DFT results

| crystal | space group | case | theory | theoretical band gap [eV] |
|---|---|---|---|---|
| ordered Hf0.5Zr0.5O2 | #115 | +0.8% uniaxial strain along [110] | DFT (r2SCAN) | 4.7 |
| InSbSeTe2 | - | 2D form, on the lattice of BiSbSeTe2 | DFT (PBEsol) | 0.5 |